First-principles data

* amorphous SiO2 bearing 4.1 OH groups per square nanometer, surface O atom (bonded to Si, and to Si of the adsorbate; 0.4 Å below the adsorbate-free surface's top heavy atom) beside the adsorbed product of the step O-SiH(NMe2)2* + H2O → O-SiH(NMe2)(OH)* + HNMe2 (earlier: SiH(NMe2)3 binds at O-H and loses NMe2 as HNMe2), coverage 0.69 per nm²: PBEsol ΔSCF on r²SCAN+rVV10 geometries (remark: its lab check passed, but had no case like this; one small patch, and a learned potential made the glass; the surface is metastable, as it has a lower form; the product may have lower forms) O 1s BE (vs. E_vac of the adsorbate-free surface, one-point calibration to experiment) 537.90 eV, O 1s core-level shift with respect to the substrate line -0.26 eV